| Crystal | Symmetry | Theory | Volume [Å³/atom] |
|---|---|---|---|
| tetragonal Cr8 Mo1 Nb2 V1 | P-4m2 | PBEsol | 13.0 |